Mg2Rh9Zn [P4/mmm] | r2SCAN | width of the hyperbolic frequency range: 0.00 eV | mean imaginary dielectric constant ε₂ due to interband transitions at wavelengths of 800 to 2500 nm: 72
ZnNi2AsO6 [P1] | r²SCAN+U | largest magnetic moment from the spin density integrated over an atomic sphere: 1.64 μB
WFeNi14 [No. 123] | r2SCAN | bare plasma frequency ωpl: 3.03 eV | √⟨v_F²⟩: 1.82 ×10⁵ m/s | ρλ: 13.6 ×10⁻¹⁶ Ω m² | minimum plasma frequency: 2.42 eV | maximum plasma energy ħω_p: 3.29 eV | product of resistivity and electron mean free path along the most favourable axis: 12.4 ×10⁻¹⁶ Ω m²
CsRh5Se8 [No. 12] | r²SCAN with spin–orbit coupling | energy separation of the spin-split valence bands: 0.00 meV | VB spin-splitting coefficient α: 0.00 eV Å | spin splitting of the conduction band: 0.00 meV | conduction-band spin-splitting constant α: 0.00 eV Å